{"formula": "bare (111) surface of cubic bixbyite In2O3", "case": "surface In atom (bonded to 5 O, and to F of the adsorbate; 1.2 Å below the adsorbate-free surface's top heavy atom; one of 4 alike) beside reacted ClF3 (split into ClF2 (on In and O) and F (on In)), adsorption density 0.56 nm⁻²", "xc": "HSE06 ΔSCF on r2SCAN+rVV10 geometries", "remark": "its lab check passed, but had no case like this; other products may be lower", "In 3d5/2 BE shift from the substrate signal [eV]": 0.11}
{"formula": "bare InAs(110)", "case": "surface In atom (bonded to 3 As, and to N of the adsorbate; level with the adsorbate-free surface's top heavy atom) beside the adsorbed product of the step SiH3(NiPr2) → SiH3* + NiPr2*, coverage 0.64 per nm²", "xc": "HSE06 ΔSCF on r2SCAN+rVV10 geometries", "remark": "its lab check passed, but had no case like this; the product may have lower forms", "In 3d5/2 BE shift from the substrate signal [eV]": -0.23}